formula; case; method; remark; harmonic wavenumber [cm-1]
α-cristobalite SiO2(101) slab bearing 4.9 single silanols (≡Si-OH) per square nanometer of surface; band of the free N-H stretch of hydrogen-bonded NH2 bonded to Mo (one mode per cell) at the reacting site after the step O-MoOCl3* + NH3 → O-MoOCl2(NH2)* + HCl (earlier: MoOCl4 binds at O-H and loses Cl as HCl), in-plane cell area of 1.6 nm²; rev-vdW-DF2; "such values missed their lab check in r2SCAN+rVV10; the product may have lower forms"; 3436